DFT results

rev-vdW-DF2 gives the transition state for diffusion of F into the Co/Si-terminated CoSi2(110) surface (the most weakly bound atom of an adsorbed layer of 4.9 F atoms/nm² (4 per cell), with the others left on the surface, between its most stable site on the surface and that up to 2.15 Å deep) a vibrational frequency of F in the fixed host (lower of two modes across the path) of 135 cm⁻¹ and a vibrational frequency of F in the fixed host (higher of two modes across the path) of 328 cm⁻¹. r2SCAN with a full core hole gives an O atom (neighbours In at 2.06 Å (which has 6 O), In at 2.07 Å (5 O), In at 2.13 Å (5 O)) in non-crystalline In-Zn oxide of metal composition In:Zn = 5:1 (pristine, quenched model 6, 1 eV broadening, energies calibrated against the measured ZnO peak) (remark: such values missed their lab check; a learned potential made the glass) an onset of the O K-edge absorption (where the cross-section reaches 0.25 Mb) of 531.36 eV, a centroid of the O K-edge absorption (over 528 to 548 eV) of 538.25 eV, a peak energy of the O K-edge absorption (1st of 3 peaks) of 533.4 eV, a peak energy of the O K-edge absorption (2nd of 3 peaks) of 536.9 eV and a peak energy of the O K-edge absorption (3rd of 3 peaks) of 539.4 eV. DFT-r2SCAN gives a Ga atom (bonded to 4 O; 2.89 Å from the defect) at interstitial H (charge -1; as H on metal; nearest metals Ga at 1.6 Å, Ga at 2.0 Å, Ga at 2.9 Å, Ga at 3.0 Å and In at 3.1 Å) in non-crystalline In-Ga oxide of metal composition In:Ga = 1:2 (remark: not checked against measurements; a learned potential made the glass; usually not the lowest form at this charge; without the cell's charged background, about 0.2 eV higher per unit of positive charge; with the core hole its sign may differ) an initial-state Ga 1s binding-energy shift (relative to its element's mean in the defect-free film) of -0.08 eV and an initial-state Ga 1s binding-energy shift (relative to the same atom without the defect) of -0.14 eV. ωB97M-V//ωB97X-D3(BJ) gives the gas-phase ligand exchange SiH(CH2CH3)2(CH3) + Zn(C2H5)2 → SiH(CH2CH3)3 + Zn(C2H5)(CH3) a Eckart tunneling factor at the highest transition state (100 °C) of 1, a Eckart tunneling factor at the highest transition state (200 °C) of 1, a Eckart tunneling factor at the highest transition state (300 °C) of 1 and a Eckart tunneling factor at the highest transition state (400 °C) of 1.